Zn6TeSe5 (R32) | DFT-PBE | mass per unit volume 6.171 g cm⁻³ | average nearest-neighbor distance 2.631 angstrom | lattice parameter a 6.732 angstrom | unit-cell edge length c 18.82 angstrom | average distance from the Zn site to its 8 nearest neighbors 2.843 angstrom
rhombohedral ScSbI6 (R3) | PET-MAD-S 1.6+D3(BJ) (machine-learned potential) | G_Hill 7.55 GPa | VRH-averaged elastic modulus E 18.66 GPa | elastic stiffness constant C11 28.98 GPa | elastic stiffness constant C12 7.20 GPa | elastic stiffness constant C13 4.88 GPa | elastic stiffness constant C33 17.55 GPa